First-principles data

| Compound | Space group | Case | Theory | Remark | Result |
|---|---|---|---|---|---|
| Sb3AsO4F4 | No. 1 | - | rVV10 | - | formation energy -1.83 eV/atom |
| InGa5BAs7 | No. 160 | - | r2SCAN | - | lowest optical phonon at the zone centre (negative if imaginary) 34.57 cm⁻¹ |
| La2MnO4 | No. 139 | - | r2SCAN | not the ground state | formation energy -3.13 eV/atom |
| Sr2CN2F2 | P-3m1 | - | HSE06 | - | computed band gap 5.02 eV |
| LaNiCuGa | R3m | -3% uniaxial strain along [1-100] | MACE-MPA-0 (machine-learned potential) | without LO-TO splitting | highest zone-center phonon frequency 220 cm-1 |
| Ta2Al5Co | No. 65 | - | PBEsol | not the ground state | energy of mixing from TaAl3 and TaCo3 in the I4/mmm structure 127.6 meV/atom; Poisson's ratio (Hill average) 0.267; longitudinal speed of sound in a polycrystal 5.718 km/s; transverse speed of sound in a polycrystal 3.223 km/s; elastic Debye temperature 431.4 K |
| Rb2PdCuF6 | No. 225 | - | r2SCAN | - | spin polarisation near the Fermi level 99.89 %; largest spin moment on one atom 1.288 μB |
| SrRu2S4O2 | No. 5 | +1% (001) biaxial strain | MACE-MPA-0 (machine-learned potential) | doubtful: it relaxed to a cell whose proportions differ from the given one's by over 8% | volume 19.3 Å³/atom |